* Nb diffusion along the Σ13 (431)[-111] symmetric tilt grain boundary in bcc Mo: RPBE (remark: the same calculation in r2SCAN missed its lab check) diffusion barrier of the Nb_MoV_Mo pair along [-111] 1.49 eV, diffusion barrier of the Nb_MoV_Mo pair along [2-57] 1.73 eV, E_m(Nb_i) along [-111], interstitial or interstitialcy 1.53 eV, E_m(Nb_i) along [2-57], interstitial or interstitialcy 1.53 eV